the reaction AlH3Cl* → AlH2Cl* + H* on Al/Rh-terminated RhAl(110) by harmonic transition-state theory on rev-vdW-DF2 (remark: this method missed its lab check on barriers) -> log10 of the forward rate constant in s⁻¹ (200 °C) 12.8, log10 of the forward rate constant in s⁻¹ (300 °C) 12.8, log10 of the forward rate constant in s⁻¹ (400 °C) 12.9, log10 of the backward rate constant in s⁻¹ (300 °C, per site at unit coverages) 7.7
decomposition of the BN adsorbate to B and N adatoms on silicon-terminated tetragonal WSi2(112) by harmonic transition-state theory on rev-vdW-DF2 (remark: this method missed its lab check on barriers; the surface itself rearranges) -> log10 of the forward rate constant in s⁻¹ (200 °C) -1.0, log10 of the forward rate constant in s⁻¹ (300 °C) 1.4, log10 of the forward rate constant in s⁻¹ (400 °C) 3.1
reaction AlH(acac)* → Al(acac)* + H* on Al/Sc-terminated Al3Sc(111), acac: acetylacetonate by harmonic transition-state theory on optB88-vdW//rev-vdW-DF2 (remark: the same calculation in rev-vdW-DF2 missed its lab check on barriers) -> log10 of the forward rate constant in s⁻¹ (200 °C) 8.5, log10 of the forward rate constant in s⁻¹ (300 °C) 9.2, log10 of the forward rate constant in s⁻¹ (400 °C) 9.6, log10 of the backward rate constant in s⁻¹ (300 °C, per site at unit coverages) 9.4
reaction Ru(CH3C(CH)CHC(CH2)CH3)(dmpd)* → Ru(dmpd)* + CH3C(CH)CHC(CH2)CH3* on Ru(0001), dmpd: 2,4-dimethylpentadienyl by harmonic transition-state theory on rev-vdW-DF2 (remark: this method missed its lab check on barriers) -> log10 of the forward rate constant in s⁻¹ (200 °C) 8.1, log10 of the forward rate constant in s⁻¹ (300 °C) 9.1, log10 of the forward rate constant in s⁻¹ (400 °C) 9.9, log10 of the backward rate constant in s⁻¹ (300 °C, per site at unit coverages) 5.1
reaction Mo(C6H6)* → Mo(cyclo[CCHCHCHCHCH])* + H* on Mo(111) by harmonic transition-state theory on r²SCAN+rVV10//rev-vdW-DF2 (remark: the same calculation in rev-vdW-DF2 missed its lab check on barriers) -> log10 of the forward rate constant in s⁻¹ (200 °C) 5.3, log10 of the forward rate constant in s⁻¹ (300 °C) 6.6, log10 of the forward rate constant in s⁻¹ (400 °C) 7.4, log10 of the backward rate constant in s⁻¹ (300 °C, per site at unit coverages) 3.4
HfSi(210) surface reaction CH2NH* → CH2N* + H* (Si-terminated slab, cell edges b < c < a) by harmonic transition-state theory on rev-vdW-DF2 (remark: this method missed its lab check on barriers) -> log10 of the forward rate constant in s⁻¹ (200 °C) 4.4, log10 of the forward rate constant in s⁻¹ (300 °C) 6.0, log10 of the forward rate constant in s⁻¹ (400 °C) 7.1, log10 of the backward rate constant in s⁻¹ (300 °C, per site at unit coverages) 2.6, log10 of the reaction probability per collision from the gas (300 °C) 0.0
the reaction Mo(Cp)* + H* → Mo* + CpH* on Si-terminated Mo3Si(110) by harmonic transition-state theory on rev-vdW-DF2 (remark: this method missed its lab check on barriers; a lower minimum lies just before the saddle; only an estimate, as no saddle converged) -> log10 of the forward rate constant in s⁻¹ (200 °C, per site at unit coverages) -16.4, log10 of the forward rate constant in s⁻¹ (300 °C, per site at unit coverages) -11.1, log10 of the forward rate constant in s⁻¹ (400 °C, per site at unit coverages) -7.4
reaction TiCl4* + SiI3* → TiCl3* + SiClI3* on Si-terminated C49-TiSi2(021) (axes a < c < b) by harmonic transition-state theory on r²SCAN+rVV10//rev-vdW-DF2 (remark: the same calculation in rev-vdW-DF2 missed its lab check on barriers; the surface itself rearranges; an adsorbate has partly split; close to its periodic image, so may depend on the cell's size; DFT didn't follow the whole path) -> log10 of the forward rate constant in s⁻¹ (200 °C, per site at unit coverages) 10.7, log10 of the forward rate constant in s⁻¹ (300 °C, per site at unit coverages) 10.9, log10 of the forward rate constant in s⁻¹ (400 °C, per site at unit coverages) 11.0
conversion of SiN(CH3)2* + H* to HN(CH3)2* + Si* over IrSi(011) with Si termination (b the shortest axis, c the longest) by harmonic transition-state theory on RPBE//rev-vdW-DF2 -> log10 of the forward rate constant in s⁻¹ (200 °C, per site at unit coverages) 4.4, log10 of the forward rate constant in s⁻¹ (300 °C, per site at unit coverages) 6.0, log10 of the forward rate constant in s⁻¹ (400 °C, per site at unit coverages) 7.1, log10 of the backward rate constant in s⁻¹ (300 °C, per site at unit coverages) 3.5
the reaction TaCp(CO)* → Ta(CO)* + (Cp)* on N-terminated ε-TaN(10-11) by harmonic transition-state theory on rev-vdW-DF2 (remark: this method missed its lab check on barriers; no saddle, and the path may rise further) -> log10 of the forward rate constant in s⁻¹ (200 °C) -2.9, log10 of the forward rate constant in s⁻¹ (300 °C) -0.2, log10 of the forward rate constant in s⁻¹ (400 °C) 1.6, log10 of the backward rate constant in s⁻¹ (300 °C, per site at unit coverages) 11.2
CH3N(CH)CH3* → CH3N(CH)CH2* + H* on Ir(111) by harmonic transition-state theory on optB88-vdW//rev-vdW-DF2 (remark: the same calculation in rev-vdW-DF2 missed its lab check on barriers) -> log10 of the forward rate constant in s⁻¹ (200 °C) 4.0, log10 of the forward rate constant in s⁻¹ (300 °C) 5.6, log10 of the forward rate constant in s⁻¹ (400 °C) 6.7, log10 of the backward rate constant in s⁻¹ (300 °C, per site at unit coverages) 4.1
the reaction SiBrCl* → SiCl* + Br* on Si-terminated TiSi(210) (axes b < c < a) by harmonic transition-state theory on r²SCAN+rVV10//rev-vdW-DF2 (remark: the same calculation in rev-vdW-DF2 missed its lab check on barriers) -> log10 of the forward rate constant in s⁻¹ (200 °C) 10.8, log10 of the forward rate constant in s⁻¹ (300 °C) 11.1, log10 of the forward rate constant in s⁻¹ (400 °C) 11.4, log10 of the backward rate constant in s⁻¹ (300 °C, per site at unit coverages) 11.5
SiHBr2(ads) → SiBr2(ads) + H(ads) on Si-terminated TaSi2(10-12) by harmonic transition-state theory on optB88-vdW//rev-vdW-DF2 (remark: the same calculation in rev-vdW-DF2 missed its lab check on barriers) -> log10 of the forward rate constant in s⁻¹ (200 °C) 11.7, log10 of the forward rate constant in s⁻¹ (300 °C) 11.9, log10 of the forward rate constant in s⁻¹ (400 °C) 12.2, log10 of the backward rate constant in s⁻¹ (300 °C, per site at unit coverages) 10.6
dissociation step *CF3CO → *CF3 + *CO on the (111) facet of Rh by harmonic transition-state theory on rev-vdW-DF2 (remark: this method missed its lab check on barriers) -> log10 of the forward rate constant in s⁻¹ (200 °C) -0.8, log10 of the forward rate constant in s⁻¹ (300 °C) 1.7, log10 of the forward rate constant in s⁻¹ (400 °C) 3.5, log10 of the backward rate constant in s⁻¹ (300 °C, per site at unit coverages) -7.4
the reaction Mo(CO)* → Mo* + CO* on Si-terminated tetragonal MoSi2(112) by harmonic transition-state theory on optB88-vdW//rev-vdW-DF2 (remark: the same calculation in rev-vdW-DF2 missed its lab check on barriers) -> log10 of the forward rate constant in s⁻¹ (200 °C) -0.5, log10 of the forward rate constant in s⁻¹ (300 °C) 1.7, log10 of the forward rate constant in s⁻¹ (400 °C) 3.2, log10 of the backward rate constant in s⁻¹ (300 °C, per site at unit coverages) 12.7
CH3NC(CH3)NCH(a) → CH3NC(CH3)NC(a) + H(a) on CoSi(100)-Co/Si by harmonic transition-state theory on rev-vdW-DF2 (remark: this method missed its lab check on barriers; the saddle has no imaginary mode on a rigid slab; a much lower path may exist) -> log10 of the forward rate constant in s⁻¹ (200 °C) 2.4, log10 of the forward rate constant in s⁻¹ (300 °C) 4.2, log10 of the forward rate constant in s⁻¹ (400 °C) 5.5, log10 of the backward rate constant in s⁻¹ (300 °C, per site at unit coverages) 7.6
MoOCl(ads) → MoO(ads) + Cl(ads) on Si-terminated Mo5Si3(110) by harmonic transition-state theory on optB88-vdW//rev-vdW-DF2 (remark: the same calculation in rev-vdW-DF2 missed its lab check on barriers; no saddle, and the path may rise further) -> log10 of the forward rate constant in s⁻¹ (200 °C) 10.7, log10 of the forward rate constant in s⁻¹ (300 °C) 11.0, log10 of the forward rate constant in s⁻¹ (400 °C) 11.3, log10 of the backward rate constant in s⁻¹ (300 °C, per site at unit coverages) 11.3
Langmuir–Hinshelwood step RuCl4* + SiCl3* → RuCl3* + SiCl4* on the mixed Ru–Si termination of RuSi(110) (structure type CsCl) by harmonic transition-state theory on RPBE//rev-vdW-DF2 (remark: the barrier may be too low, as DFT didn't follow the whole path; only an estimate, as no saddle converged) -> log10 of the forward rate constant in s⁻¹ (200 °C, per site at unit coverages) -4.1, log10 of the forward rate constant in s⁻¹ (300 °C, per site at unit coverages) -1.1, log10 of the forward rate constant in s⁻¹ (400 °C, per site at unit coverages) 1.0, log10 of the backward rate constant in s⁻¹ (300 °C, per site at unit coverages) 1.1
reaction between surface-bound ZnF and H that leaves Zn and HF adsorbed on the (110) plane of tungsten by harmonic transition-state theory on RPBE//rev-vdW-DF2 (remark: the saddle is only one stage's, and another may be higher; DFT didn't follow the whole path) -> log10 of the forward rate constant in s⁻¹ (200 °C, per site at unit coverages) -0.5, log10 of the forward rate constant in s⁻¹ (300 °C, per site at unit coverages) 2.0, log10 of the forward rate constant in s⁻¹ (400 °C, per site at unit coverages) 3.7, log10 of the backward rate constant in s⁻¹ (300 °C, per site at unit coverages) 12.1
AlF3(ads) → AlF2(ads) + F(ads) on Al-terminated Al3Ta(110) by harmonic transition-state theory on rev-vdW-DF2 (remark: this method missed its lab check on barriers) -> log10 of the forward rate constant in s⁻¹ (200 °C) 5.1, log10 of the forward rate constant in s⁻¹ (300 °C) 6.6, log10 of the forward rate constant in s⁻¹ (400 °C) 7.6, log10 of the backward rate constant in s⁻¹ (300 °C, per site at unit coverages) 13.1, log10 of the reaction probability per collision from the gas (300 °C) 0.0
the reaction SiH3I* → SiH2I* + H* on Ni-terminated δ-Ni2Si(100) (axes b < a < c) by harmonic transition-state theory on r²SCAN+rVV10//rev-vdW-DF2 (remark: the same calculation in rev-vdW-DF2 missed its lab check on barriers; it probably has a faster way to split) -> log10 of the forward rate constant in s⁻¹ (200 °C) 13.0, log10 of the forward rate constant in s⁻¹ (300 °C) 13.1, log10 of the forward rate constant in s⁻¹ (400 °C) 13.1, log10 of the reaction probability per collision from the gas (300 °C) 0.0
reaction of adsorbed H2 with adsorbed Cl to give adsorbed HCl and adsorbed H on the (100) surface of TiN terminated by both N and Ti by harmonic transition-state theory on rev-vdW-DF2 (remark: this method missed its lab check on barriers; freeing the products takes more than this barrier; a reactant or product has no intact minimum) -> log10 of the forward rate constant in s⁻¹ (200 °C, per site at unit coverages) -5.9, log10 of the forward rate constant in s⁻¹ (300 °C, per site at unit coverages) -2.7, log10 of the forward rate constant in s⁻¹ (400 °C, per site at unit coverages) -0.4
surface step Ir(CH2CHCH2)2* + H* → Ir(CH2CHCH2)* + CH3CHCH2* on the Al/Ir-terminated (110) face of IrAl by harmonic transition-state theory on RPBE//rev-vdW-DF2 (remark: a bond is so stretched that an adsorbate may be little more than its pieces; the path may not begin at the reactant's pose) -> log10 of the forward rate constant in s⁻¹ (200 °C, per site at unit coverages) 4.2, log10 of the forward rate constant in s⁻¹ (300 °C, per site at unit coverages) 5.7, log10 of the forward rate constant in s⁻¹ (400 °C, per site at unit coverages) 6.7
dissociation of Cu(acac)2* into Cu(acac)* and acac* on the Cu(111) surface, acac: acetylacetonate by harmonic transition-state theory on r²SCAN+rVV10//rev-vdW-DF2 (remark: the same calculation in rev-vdW-DF2 missed its lab check on barriers) -> log10 of the forward rate constant in s⁻¹ (200 °C) 11.4, log10 of the forward rate constant in s⁻¹ (300 °C) 11.7, log10 of the forward rate constant in s⁻¹ (400 °C) 11.8, log10 of the backward rate constant in s⁻¹ (300 °C, per site at unit coverages) 11.0, log10 of the reaction probability per collision from the gas (300 °C) 0.0
breakdown of surface-bound Al(CH3CH(CH2)CH3)Br2 into AlBr2 and CH3CH(CH2)CH3 adsorbates on the aluminum-terminated (110) face of γ-phase TiAl by harmonic transition-state theory on RPBE//rev-vdW-DF2 (remark: the saddle has no imaginary mode on a rigid slab) -> log10 of the forward rate constant in s⁻¹ (200 °C) 8.5, log10 of the forward rate constant in s⁻¹ (300 °C) 9.1, log10 of the forward rate constant in s⁻¹ (400 °C) 9.6, log10 of the backward rate constant in s⁻¹ (300 °C, per site at unit coverages) 9.1, log10 of the reaction probability per collision from the gas (300 °C) -2.2
formation of CHCHC* and H* from CH2CHC* on the Mo/N-terminated β-Mo2N(001) slab by harmonic transition-state theory on RPBE//rev-vdW-DF2 (remark: the program warned about an electronic state) -> log10 of the forward rate constant in s⁻¹ (200 °C) -1.6, log10 of the forward rate constant in s⁻¹ (300 °C) 1.0, log10 of the forward rate constant in s⁻¹ (400 °C) 2.9
CH3N(CH3)CH2CN(CH3)CH3(ads) → CH3N(CH3)CCH2(ads) + N(CH3)2(ads) on mixed-terminated (Al/Ni) NiAl(110) by harmonic transition-state theory on RPBE//rev-vdW-DF2 -> log10 of the forward rate constant in s⁻¹ (200 °C) 9.2, log10 of the forward rate constant in s⁻¹ (300 °C) 10.1, log10 of the forward rate constant in s⁻¹ (400 °C) 10.8, log10 of the backward rate constant in s⁻¹ (300 °C, per site at unit coverages) 7.2
the reaction AlH2(acac)* → AlH(acac)* + H* on Al-terminated RuAl(100), acac: acetylacetonate by harmonic transition-state theory on r²SCAN+rVV10//rev-vdW-DF2 (remark: the same calculation in rev-vdW-DF2 missed its lab check on barriers) -> log10 of the forward rate constant in s⁻¹ (200 °C) 5.5, log10 of the forward rate constant in s⁻¹ (300 °C) 6.9, log10 of the forward rate constant in s⁻¹ (400 °C) 7.9, log10 of the backward rate constant in s⁻¹ (300 °C, per site at unit coverages) 10.1, log10 of the reaction probability per collision from the gas (300 °C) 0.0